Q: What does r2SCAN give for Na2CuF5 (No. 83)?
A: The formation enthalpy is -2.31 eV per atom.

Task: estimate the rev-vdW-DF2 result for AgAs4O6Br (No. 160).
Answer: formation enthalpy -1.02 eV per atom

Q: What does PBE give for WIr (Cmcm)?
A: The formation enthalpy is -0.13 eV per atom.

Q: What does PBE give for W2BP (Amm2) (no spin)?
A: The formation enthalpy is -0.31 eV per atom.

Q: What does PBE give for MoNi6Rh2 (No. 71)?
A: The formation enthalpy is -0.05 eV per atom.

Q: What does PBE give for CaIr3B2 (No. 191)?
A: The formation enthalpy is -0.57 eV per atom.

Task: estimate the PBE result for Nb3Ni5Sb5 (No. 119).
Answer: formation enthalpy -0.19 eV per atom

Q: What does r2SCAN give for GaAsO4 (No. 20)?
A: The formation enthalpy is -1.61 eV per atom.
As measured, GaAsO4 (P3121) has a formation enthalpy of -240.6 kcal/mol, or -1.739 eV/atom (298 K).

Task: estimate the r2SCAN+rVV10 result for LuBiCd2O6 (No. 148).
Answer: formation enthalpy -1.87 eV per atom

Q: What does r2SCAN+rVV10 give for Y2C electride (No. 166)?
A: The formation enthalpy is -0.43 eV per atom.

Q: What does r2SCAN+rVV10 give for Ba4PtN2 (No. 10)?
A: The formation enthalpy is -0.65 eV per atom.

Task: estimate the r2SCAN result for Co2Al2Cr7S16 (R3m).
Answer: formation enthalpy -1.00 eV per atom

Q: What does HSE06+D3 give for NaCu3Te2 (No. 166)?
A: The formation enthalpy is -0.36 eV per atom.

Task: estimate the r2SCAN+rVV10 result for TiTaNbMo (F-43m).
Answer: formation enthalpy -0.01 eV per atom

Task: estimate the r2SCAN result for LaAlGe (No. 105).
Answer: formation enthalpy -0.79 eV per atom

Q: What does r2SCAN+rVV10 give for Cu3PSeS3 (No. 4)?
A: The formation enthalpy is -0.33 eV per atom.